DFT results

## CaRuCoAs₂ in I4̄m2, (100) face, 4.0-Å-thick slab
r²SCAN results
remark: doubtful
workfunction: 4.33 eV

## Ba₃Pb₂Nb₄O₁₅ in P3m1
r²SCAN results
formation energy from the elements: -2.88 eV atom⁻¹

## Ba₂SrPd in Immm
GGA-PBEsol results
Debye temperature Θ_D from the average sound velocity: 136.1 K

## CrIr₅ in P4/mmm
r2SCAN+rVV10 results
DOS within ~0.4 eV of E_F: 0.877 states/eV per atom

## Hf₃Ti₃Ge₂Si in P6̄2m, (101̄0) face, 18.1-Å-thick slab
r2SCAN+SOC results
surface formation energy: 2.35 J m⁻²

## KRh₂P₂ in I4/mmm, (101) face, 3.7-Å-thick slab
vdW-DF-cx results
DOS within ~0.2 eV of E_F: 0.921 states/eV per atom

## Pt₂In₃Ga in Pn3̄m
GGA-PBEsol results
V/N: 20.5 Å^3/atom

## SrMgAlSn₂ in I4̄m2, neutral Snᵢ, 45-atom simulation cell
r²SCAN results
maximum displacement of a host atom from its unrelaxed position: 1.427 angstrom

## Hf₄AuC₂S in P6̄m2, B_C, substituted fraction x = 1/8
GGA-PBEsol results
DOS within ~0.4 eV of E_F: 0.426 states/eV per atom

## BaSr₂Zn, (110)-oriented film, around 8 Å in thickness, indices relative to the ordered structure's axes, outermost Ba exchanged for Ca
optB88-vdW results
workfunction: 1.45 eV

## Ca₂Pt₃PdAl₄ in P4̄m2, Au_Pt (4-fold site), substituted fraction x = 1/12
AM05 results
remark: doubtful: it includes the strain energy of another functional's geometry
ΔE_sub: 0.91 eV

## Ag₄In₅ in C2/m, (100) face, 15.0-Å-thick slab
r²SCAN results
workfunction: 4.15 eV

## Cr₂Mn in P3̄m1
GGA-PBEsol results
DOS within ~0.2 eV of E_F: 1.377 states/eV per atom
Fermi-surface average of v_F: 3.192 10⁵ m/s

## Sc₄SbTe₃ in Cmmm, Bi_Sb, substituted fraction x = 1/4
optB88-vdW results
remark: doubtful: it includes the strain energy of another functional's geometry
ΔE_sub: 0.67 eV

## orthorhombic strontium digermanide, neutral Arᵢ, in the germanium-rich limit, using a cell of 24 atoms
vdW-DF2 results
remark: doubtful: it includes the strain energy of another functional's geometry
formation energy E_f: 4.39 eV

## TiNiAl₅ in P4/mmm, Pt_Ni, substituted fraction x = 1/4
HSE results
DOS within ~0.4 eV of E_F: 0.353 states/eV per atom